NbRuIn2Sn3 (Cmce) by DFT-r2SCAN → enthalpy of formation -0.11 eV per atom
Cu5AlSi (P21/m) by DFT-r2SCAN → enthalpy of formation -0.11 eV per atom
ZnTiSb2O6 (P-1) by r²SCAN+rVV10 → enthalpy of formation -2.07 eV per atom
TiIn2Sn (Cmce) by DFT-r2SCAN → enthalpy of formation 0.01 eV per atom
SnSi2O5 (P21/c) by r²SCAN+rVV10 → enthalpy of formation -2.61 eV per atom
WSi3 (Pmma) by DFT-r2SCAN → enthalpy of formation -0.11 eV per atom
Be7C2N2 (P-4m2) by r²SCAN+rVV10 → enthalpy of formation -0.65 eV per atom
LiFeGa2 (Fm-3m) by DFT-r2SCAN → enthalpy of formation -0.14 eV per atom
ZnGa2As2 (P3m1) by r²SCAN+rVV10 → enthalpy of formation -0.20 eV per atom
Nd2CoMnO6 (C2/m) by r²SCAN+U → enthalpy of formation -2.79 eV per atom
NiCo2SnO6 (R3) by r²SCAN+U+rVV10 → enthalpy of formation -1.35 eV per atom
Ti2VTeSe4 (P-1) by r²SCAN+rVV10 → enthalpy of formation -1.13 eV per atom
BiAl3O6 (C2/c) by r²SCAN+rVV10 → enthalpy of formation -2.81 eV per atom
PtAlNbO6 (P312) by DFT-r2SCAN → enthalpy of formation -2.14 eV per atom
Sb4As2Te3 (Cm), treated as non-magnetic by r²SCAN+rVV10 → enthalpy of formation -0.07 eV per atom
Bi2InTe3 (P-3m1) by r²SCAN+rVV10 → enthalpy of formation -0.29 eV per atom